Task: estimate the DFT (PBEsol) result for the (010) surface of Ca2Mg3Au2Ga (space group Cm) (6.5 Å film).
Answer: N(E) within ~0.2 eV of EF 0.521 states/eV per atom